Calculated properties

Formula  System  Functional  Remark  Result
bare TiN(100) slab  CF3COOH adsorbed, 1.16 nm² of surface per supercell  transition-state theory on optB88-vdW//r2SCAN+rVV10  not checked against measurements  Arrhenius activation energy of molecular desorption at 250 °C 1.45 eV; log10(k_des/s⁻¹) for molecular desorption at 150 °C 1.0; log10(k_des/s⁻¹) for molecular desorption at 250 °C 4.3; log10(k_des/s⁻¹) for molecular desorption at 350 °C 6.6; log10(k_des/s⁻¹) for molecular desorption at 450 °C 8.1
clean W(110)  MoCl5 adsorbed on a full inhibitor layer of hexafluoroacetylacetone (enol) (bound by Hhfac → C5HO2F6* + ½ H2; 2.0 per nm²), less one molecule per cell,, 1.48 nm² of surface per supercell  transition-state theory on optB88-vdW//r2SCAN+rVV10  not checked against measurements; with estimated vibrations  Arrhenius activation energy of molecular desorption at 400 °C 4.99 eV; log10(k_des/s⁻¹) for molecular desorption at 250 °C -29.4; log10(k_des/s⁻¹) for molecular desorption at 400 °C -18.7; log10(k_des/s⁻¹) for molecular desorption at 550 °C -11.9
clean Cu(111)  bis(cyclopentadienyl)ruthenium adsorbed, 0.88 nm² of surface per supercell  transition-state theory on rev-vdW-DF2//r2SCAN+rVV10  this method missed its lab check on desorption  Arrhenius activation energy of molecular desorption at 250 °C 0.47 eV; log10(k_des/s⁻¹) for molecular desorption at 150 °C 10.3; log10(k_des/s⁻¹) for molecular desorption at 250 °C 11.4; log10(k_des/s⁻¹) for molecular desorption at 350 °C 12.1; log10(k_des/s⁻¹) for molecular desorption at 450 °C 12.6
clean Mo(110)  tricarbonyl(cycloheptatriene)molybdenum adsorbed on a full inhibitor layer of bis(dimethylamino)dimethylsilane (bound by SiMe2(NMe2)2 → SiC6H17N2* + ½ H2; 2.0 per nm²), less one molecule per cell,, 1.54 nm² of surface per supercell  transition-state theory on r2SCAN+rVV10  not checked against measurements; the adsorbed molecule has taken so much charge that it has all but reacted; with estimated vibrations  Arrhenius activation energy of molecular desorption at 250 °C 5.93 eV; log10(ν_des / s⁻¹) for desorption of the intact molecule at 250 °C 21.3; log10(k_des/s⁻¹) for molecular desorption at 150 °C -49.4; log10(k_des/s⁻¹) for molecular desorption at 250 °C -35.8; log10(k_des/s⁻¹) for molecular desorption at 350 °C -26.7